S occupying the Al sublattice at the Σ9 (221)[1-10] symmetric tilt boundary of CsCl-structured RuAl (segregant areal density 1.25 nm^-2) was studied in DFT (PBEsol) (remark: not checked against measurements), where its segregation energy from the same sort of site in bulk RuAl (negative if bound) (most stable site) equals -0.81 eV.